Calculated properties

GGA-PBEsol gives Cs2Rb2HgBi2 in R-3m a ΔH_f of -0.4 eV per atom.